Calculated properties

- monoclinic BiCs2LaS4 in P2/m: HSE06 volume 31.6 Å³/atom
- cubic CoCrMnSi in F-43m: PBEsol (remark: doubtful) net magnetic moment 0.50 μB/atom